monoclinic Ni₄VGe (C2/m) was studied in r2SCAN meta-GGA, where its mean Bader effective charge Q_B of V equals 1.11 e, its mean Bader effective charge Q_B of Ni equals -0.27 e and its mean Bader effective charge Q_B of Ge equals -0.02 e. Within r2SCAN+rVV10, tetragonal TiTl₂Cl₅F (I4mm) is found to have a mean Bader effective charge Q_B of Tl of 0.81 e, a mean Bader effective charge Q_B of Ti of 2.19 e, a mean Bader effective charge Q_B of Cl of -0.63 e and a mean Bader effective charge Q_B of F of -0.67 e. Within r2SCAN meta-GGA, Cu5FeS4 (Pm) is found to have a mean Bader effective charge Q_B of Cu of 0.53 e, a mean Bader effective charge Q_B of Fe of 1.11 e and a mean Bader effective charge Q_B of S of -0.93 e. WFe2Zn (Fm-3m) was studied in r2SCAN meta-GGA, where its mean Bader effective charge Q_B of W equals 0.11 e, its mean Bader effective charge Q_B of Fe equals -0.06 e and its mean Bader effective charge Q_B of Zn equals 0.01 e. tetragonal Ni₁₄TaSi (P4/mmm) was studied in r2SCAN meta-GGA, where its mean Bader effective charge Q_B of Ta equals 1.32 e, its mean Bader effective charge Q_B of Ni equals -0.12 e and its mean Bader effective charge Q_B of Si equals 0.41 e. trigonal Mo₂YTlO₈ (P3̄m1) was studied in r2SCAN meta-GGA, where its mean Bader effective charge Q_B of Tl equals 0.87 e, its mean Bader effective charge Q_B of Y equals 2.34 e, its mean Bader effective charge Q_B of Mo equals 2.74 e and its mean Bader effective charge Q_B of O equals -1.09 e. Within r2SCAN meta-GGA, monoclinic Sc₆Ge₂AsTe₃ (C2/m) is found to have a mean Bader effective charge Q_B of Sc of 1.61 e, a mean Bader effective charge Q_B of Ge of -1.95 e, a mean Bader effective charge Q_B of As of -1.81 e and a mean Bader effective charge Q_B of Te of -1.32 e. monoclinic ordered Sr₂.₅Ca₂.₅Mg (C2/m) was studied in r2SCAN meta-GGA, where its mean Bader effective charge Q_B of Sr equals 0.78 e, its mean Bader effective charge Q_B of Ca equals 0.08 e and its mean Bader effective charge Q_B of Mg equals -2.17 e. Sr3Pt2Sn3 (Cmcm) was studied in r2SCAN meta-GGA, where its mean Bader effective charge Q_B of Sr equals 1.36 e, its mean Bader effective charge Q_B of Pt equals -1.53 e and its mean Bader effective charge Q_B of Sn equals -0.34 e. Within r2SCAN meta-GGA, tetragonal InAuCa₂ (P4/mmm) is found to have a mean Bader effective charge Q_B of Ca of 1.35 e, a mean Bader effective charge Q_B of Au of -1.51 e and a mean Bader effective charge Q_B of In of -1.18 e. Within r2SCAN meta-GGA, rhombohedral Mg₂NF (R3̄m) is found to have a mean Bader effective charge Q_B of Mg of 1.72 e, a mean Bader effective charge Q_B of N of -2.44 e and a mean Bader effective charge Q_B of F of -0.99 e. Within r2SCAN meta-GGA, tetragonal ZnAu₆Ag₂ (P4₂/mnm) is found to have a mean Bader effective charge Q_B of Ag of 0.23 e, a mean Bader effective charge Q_B of Au of -0.19 e and a mean Bader effective charge Q_B of Zn of 0.65 e. La6Ge2SbSe3 (C2/m) was studied in r2SCAN+rVV10, where its mean Bader effective charge Q_B of La equals 1.60 e, its mean Bader effective charge Q_B of Ge equals -1.87 e, its mean Bader effective charge Q_B of Sb equals -1.62 e and its mean Bader effective charge Q_B of Se equals -1.40 e. Within r2SCAN meta-GGA, orthorhombic Pd₂YSi (Pnma) is found to have a mean Bader effective charge Q_B of Y of 1.77 e, a mean Bader effective charge Q_B of Pd of -0.90 e and a mean Bader effective charge Q_B of Si of 0.03 e. Within r2SCAN meta-GGA, rhombohedral KHf₂As₃O₁₂ (R3̄c) is found to have a mean Bader effective charge Q_B of K of 0.90 e, a mean Bader effective charge Q_B of Hf of 2.84 e, a mean Bader effective charge Q_B of As of 2.94 e and a mean Bader effective charge Q_B of O of -1.28 e. Within r2SCAN meta-GGA, tetragonal AgCu₂La₃ (P4/mmm) is found to have a mean Bader effective charge Q_B of La of 1.24 e, a mean Bader effective charge Q_B of Cu of -1.26 e and a mean Bader effective charge Q_B of Ag of -1.21 e. Within r2SCAN meta-GGA, orthorhombic Rh₄NiCa₂B₄ (Fmmm) is found to have a mean Bader effective charge Q_B of Ca of 1.41 e, a mean Bader effective charge Q_B of Ni of -0.18 e, a mean Bader effective charge Q_B of Rh of -0.49 e and a mean Bader effective charge Q_B of B of -0.16 e. Within r2SCAN meta-GGA, LaNiGaN (P4/nmm) is found to have a mean Bader effective charge Q_B of La of 1.78 e, a mean Bader effective charge Q_B of Ni of -0.34 e, a mean Bader effective charge Q_B of Ga of 0.29 e and a mean Bader effective charge Q_B of N of -1.73 e. Within r2SCAN meta-GGA, SrPd2Ga4 (Pnma) is found to have a mean Bader effective charge Q_B of Sr of 1.39 e, a mean Bader effective charge Q_B of Pd of -0.97 e and a mean Bader effective charge Q_B of Ga of 0.14 e. orthorhombic Ni₃La₂P (Fmmm) was studied in r2SCAN meta-GGA, where its mean Bader effective charge Q_B of La equals 1.48 e, its mean Bader effective charge Q_B of Ni equals -0.61 e and its mean Bader effective charge Q_B of P equals -1.14 e. gamma-stannous fluoride (P4₁2₁2) was studied in r2SCAN meta-GGA, where its mean Bader effective charge Q_B of Sn equals 1.61 e and its mean Bader effective charge Q_B of F equals -0.80 e. monoclinic Sr₃Li₄Si₂N₆ (C2/m) was studied in r2SCAN meta-GGA, where its mean Bader effective charge Q_B of Li equals 0.86 e, its mean Bader effective charge Q_B of Sr equals 1.45 e, its mean Bader effective charge Q_B of Si equals 3.07 e and its mean Bader effective charge Q_B of N equals -2.32 e. orthorhombic In₂YLa (Pmmm) was studied in r2SCAN meta-GGA, where its mean Bader effective charge Q_B of La equals 1.12 e, its mean Bader effective charge Q_B of Y equals 1.43 e and its mean Bader effective charge Q_B of In equals -1.27 e. Within r2SCAN meta-GGA, Sc2Au17 (R-3m) is found to have a mean Bader effective charge Q_B of Sc of 1.63 e and a mean Bader effective charge Q_B of Au of -0.19 e.